DFT results

Crystal  Case  Theory  Remark  Result
perovskite cell of 8 SrTiO3 units with 4 of its strontium atoms replaced by calcium  one quasi-random cell, (001) film clamped to the lattice of LaNiO3, space group Pm, pseudocubic axes a ≤ b, single domain at 0 K and fixed strain  DFT (PBEsol)  the same calculation in r2SCAN+rVV10 missed its lab check; the perovskite cell's tilts and polarity may come from its cation order; for one orientation of the dopants; the cell is polar, so this may be a frozen ferroelectric's response; omits the quantum motion that keeps real SrTiO3 non-polar  mean zero-frequency dielectric permittivity ε(0) 91.3; static dielectric constant perpendicular to the film 44.2; zero-frequency relative permittivity along a 101; static εr along b 129; c-axis static dielectric constant 44.2
polar o-Hf0.5Zr0.5O2 with 6.25% of the cations replaced by Ti  (001) film at +1% biaxial strain, one quasi-random Hf15Zr15Ti2O64 cell  DFT (PBEsol)  not checked against measurements  mean static relative permittivity at constant strain 28.1; out-of-plane static dielectric constant at fixed strain 28.8; mean electronic dielectric constant 5.45; ε11^S (static, a = long axis) 23.8; constant-strain static dielectric constant, b-axis component 31.5; low-frequency dielectric constant along [001], the polar axis, at constant strain 28.8
anatase TiO2 with 1 Bi for Ti and 1 Ta for Ti in 8 formula units  lowest arrangement found, stress-free, space group P1, the ideal anatase cell's axes a ≤ b, single domain at 0 K and fixed strain  DFT (PBEsol)  the same calculation in r2SCAN+rVV10 missed its lab check; the cell is polar, so this may be a frozen ferroelectric's response  mean zero-frequency dielectric permittivity ε(0) 44.6; zero-frequency relative permittivity along a 55.5; static εr along b 49.6; c-axis static dielectric constant 28.9
superlattice of alternating (110) layers of rock-salt MgO and CaO  3 and 1 cation planes in turn, stress-free, space group Pmmm, pseudocubic axes a ≤ b, single domain at 0 K and fixed strain  DFT-LDA  not checked against measurements; r2SCAN+rVV10 misses the rise in permittivity seen in real (Be,Mg)O films  mean zero-frequency dielectric permittivity ε(0) 15.0; out-of-plane static relative permittivity 12.4; zero-frequency relative permittivity along a 14.0; static εr along b 14.0; c-axis static dielectric constant 17.1